Calculated properties

With r²SCAN on HSE06 geometries, we obtain for the S–vacancy pair (S<sub>Ge</sub>–V<sub>Ge</sub>) in diamond-cubic Ge (Fd-3m, No. 227) (at the measured lattice, charge -1, spin 1/2, about Cs symmetry, nucleus: Ge with 4 Ge at 2.46 to 2.53 Å, 2.53 Å from the atom with the most spin, mean of 2 alike) (remark: probably depends on the cell's size; sensitive to the k-mesh; the isotropic part lacks core polarization) a ⁷³Ge Fermi contact hyperfine interaction of -28.2 MHz and a uniaxial part (A∥ − A<sub>iso</sub>)/2 of the Ge-73 hyperfine tensor of -3.40 MHz.